short-circuited thin-film capacitor of (001)-oriented P4mm BaTiO3 contacted by the RuO2 planes of two SrRuO3(001) electrodes, 17 cation planes thick, ending in BaO, cubic perovskite SrRuO3 strained to fit the film, abrupt single-domain model, at the interface that the polarization points away from / r2SCAN+rVV10 (remark: not checked against measurements) / areal density of contacts from the film's Ba to the electrode's Ru 25.4 per nm² / shortest length of contacts from the film's Ba to the electrode's Ru 3.45 Å / mean length of contacts from the film's Ba to the electrode's Ru 3.45 Å / areal density of contacts from the film's Ba to the electrode's Sr 6.4 per nm² / shortest length of contacts from the film's Ba to the electrode's Sr 3.97 Å / mean length of contacts from the film's Ba to the electrode's Sr 3.97 Å